{"formula": "clean TiN(100)", "case": "full inhibitor layer of acetylacetone (enol) (bound by Hacac → C5H7O2* + ½ H2), 1.78 nm² cell, 3.4 molecules per nm²", "xc": "RPBE//r²SCAN+rVV10", "remark": "r2SCAN+rVV10 missed its lab check on layers' densities and losses; its electronic state is in doubt", "layer-averaged reaction energy per molecule [eV]": -0.44, "ΔEr of re-attaching the weakest-held molecule [eV]": 0.60}
{"formula": "Mo (110), bare", "case": "full inhibitor layer of hexafluoroacetylacetone (enol) (bound by Hhfac → C5HO2F6* + ½ H2), 1.54 nm² cell, 2.6 molecules per nm²", "xc": "optB88-vdW//r²SCAN+rVV10", "remark": "r2SCAN+rVV10 missed its lab check on layers' densities and losses", "layer-averaged reaction energy per molecule [eV]": -3.53, "ΔEr of re-attaching the weakest-held molecule [eV]": -2.81}
{"formula": "amorphous SiO2 with 4.1 OH per nm²", "case": "full inhibitor layer of benzaldehyde (bound by benzaldehyde + H* → C7H7O*), 1.45 nm² cell, 3.4 molecules per nm²", "xc": "HSE06-D3(BJ)//r²SCAN+rVV10", "remark": "r2SCAN+rVV10 missed its lab check on layers' densities and losses; one patch of a glass that a learned potential made; the slab has a lower form; this layer may not form", "layer-averaged reaction energy per molecule [eV]": -0.68, "ΔEr of re-attaching the weakest-held molecule [eV]": -0.58}
{"formula": "amorphous TiO2 with 4.1×10¹⁴ OH/cm²", "case": "full inhibitor layer of acetylacetone (enol) (bound by Hacac + OH* → C5H7O2* + H2O), 1.46 nm² cell, 2.0 molecules per nm²", "xc": "HSE06-D3(BJ)//r²SCAN+rVV10", "remark": "r2SCAN+rVV10 missed its lab check on layers' densities and losses; one patch of a glass that a learned potential made; sensitive to the site", "layer-averaged reaction energy per molecule [eV]": -0.62, "ΔEr of re-attaching the weakest-held molecule [eV]": -0.16}
{"formula": "amorphous Al2O3 with 7.2 OH per nm²", "case": "full inhibitor layer of ethanol (bound by EtOH + OH* → C2H5O* + H2O), 1.11 nm² cell, 5.4 molecules per nm²", "xc": "optB88-vdW//r²SCAN+rVV10", "remark": "r2SCAN+rVV10 missed its lab check on layers' densities and losses; one patch of a glass that a learned potential made; the slab has a lower form", "layer-averaged reaction energy per molecule [eV]": -0.14, "ΔEr of re-attaching the weakest-held molecule [eV]": -0.01}
{"formula": "Cu (110), bare", "case": "full inhibitor layer of butanethiol (bound by BuSH → C4H9S* + ½ H2), 1.08 nm² cell, 5.6 molecules per nm²", "xc": "optB88-vdW//r²SCAN+rVV10", "remark": "r2SCAN+rVV10 missed its lab check on layers' densities and losses", "layer-averaged reaction energy per molecule [eV]": -1.71, "ΔEr of re-attaching the weakest-held molecule [eV]": -1.84}
{"formula": "Ru (0001), bare", "case": "full inhibitor layer of hexafluoroacetylacetone (enol) (bound by Hhfac → C5HO2F6* + ½ H2), 1.57 nm² cell, 2.5 molecules per nm²", "xc": "RPBE//r²SCAN+rVV10", "remark": "r2SCAN+rVV10 missed its lab check on layers' densities and losses", "layer-averaged reaction energy per molecule [eV]": 0.68, "ΔEr of re-attaching the weakest-held molecule [eV]": 1.00}
{"formula": "amorphous HfO2 with 6.7 OH per nm²", "case": "full inhibitor layer of butylphosphonic acid (bound by BuPO3H2 + OH* → PC4H10O3* + H2O), 1.19 nm² cell, 3.3 molecules per nm²", "xc": "rev-vdW-DF2//r²SCAN+rVV10", "remark": "r2SCAN+rVV10 missed its lab check on layers' densities and losses; one patch of a glass that a learned potential made; sensitive to the site; some protons have moved", "layer-averaged reaction energy per molecule [eV]": -1.60, "ΔEr of re-attaching the weakest-held molecule [eV]": -1.25}
{"formula": "Cu2O(100) with a bridging OH density of 5.6 nm⁻², as a model of the native oxide on Cu", "case": "full inhibitor layer of butanethiol (bound by BuSH + OH* → C4H9S* + H2O), 1.43 nm² cell, 5.6 molecules per nm²", "xc": "optB88-vdW//r²SCAN+rVV10", "remark": "r2SCAN+rVV10 missed its lab check on layers' densities and losses", "layer-averaged reaction energy per molecule [eV]": -1.36, "ΔEr of re-attaching the weakest-held molecule [eV]": -1.58}
{"formula": "W (110), bare", "case": "full inhibitor layer of butylphosphonic acid (bound by BuPO3H2 → PC4H10O3* + ½ H2), 1.48 nm² cell, 5.4 molecules per nm²", "xc": "rev-vdW-DF2//r²SCAN+rVV10", "remark": "r2SCAN+rVV10 missed its lab check on layers' densities and losses; its electronic state is in doubt", "layer-averaged reaction energy per molecule [eV]": -2.66, "ΔEr of re-attaching the weakest-held molecule [eV]": -2.17}
{"formula": "a-Si3N4 with 4.3 NH2/nm² and 4.3 NH/nm²", "case": "full inhibitor layer of butyltrihydroxysilane (bound by Si(nBu)(OH)3 + NH2* → SiC4H11O3* + NH3), 1.16 nm² cell, 3.4 molecules per nm²", "xc": "r²SCAN+rVV10", "remark": "this method missed its lab check on layers' densities and losses; one patch of a glass that a learned potential made; the slab has a lower form", "layer-averaged reaction energy per molecule [eV]": -1.52, "ΔEr of re-attaching the weakest-held molecule [eV]": -1.62}
{"formula": "hydroxylated (0001) surface of hexagonal La2O3 with 10.0 OH groups per nm²", "case": "full inhibitor layer of aniline (bound by aniline + OH* → C6H6N* + H2O), 1.20 nm² cell, 3.3 molecules per nm²", "xc": "optB88-vdW//r²SCAN+rVV10", "remark": "r2SCAN+rVV10 missed its lab check on layers' densities and losses; sensitive to the site; the full layer is unfavourable at 200 °C and 100 Pa; the slab has a lower form", "layer-averaged reaction energy per molecule [eV]": 0.32, "ΔEr of re-attaching the weakest-held molecule [eV]": 0.60}
{"formula": "amorphous Ta2O5 with 4.7×10¹⁴ OH/cm²", "case": "full inhibitor layer of butanethiol (bound by BuSH + OH* → C4H9S* + H2O), 1.27 nm² cell, 3.1 molecules per nm²", "xc": "ωB97M-V//r²SCAN+rVV10", "remark": "r2SCAN+rVV10 missed its lab check on layers' densities and losses; one patch of a glass that a learned potential made; the full layer is unfavourable at 200 °C and 100 Pa; the slab has a lower form", "layer-averaged reaction energy per molecule [eV]": -0.03, "ΔEr of re-attaching the weakest-held molecule [eV]": -0.13}
{"formula": "clean CoSi2(111) terminated by a Si-Co-Si trilayer", "case": "full inhibitor layer of (dimethylamino)trimethylsilane (bound by SiMe3(NMe2) → SiC5H14N* + H*), 1.10 nm² cell, 2.7 molecules per nm²", "xc": "rev-vdW-DF2//r²SCAN+rVV10", "remark": "r2SCAN+rVV10 missed its lab check on layers' densities and losses", "layer-averaged reaction energy per molecule [eV]": -0.69, "ΔEr of re-attaching the weakest-held molecule [eV]": -0.52}